crystal; system; functional; remark; reaction energy for nitrogen transfer from the film into the electrode [eV]; Bader electron transfer from the defect to the bottom electrode atoms; electrons transferred from defect to top-electrode atoms (Bader); net Bader charge of the moved N [e]; distance of the displaced N past the first metallic plane of the electrode [Å]
short-circuited Ru(0001)/wurtzite Al₀.₆₇Sc₀.₃₃N(0001)/Ru(0001) capacitor; 8 cation planes thick, ordered alloy with zigzag chains of the rarer cation, hcp Ru strained to fit the film, abrupt single-domain model, polarized from bottom to top, with one N moved from the film's outermost layer into the electrode at the bottom interface, one per 83 Å², neutral cell; r²SCAN+rVV10; not checked against measurements; 3.24; 0.60; -0.01; -0.99; 0.74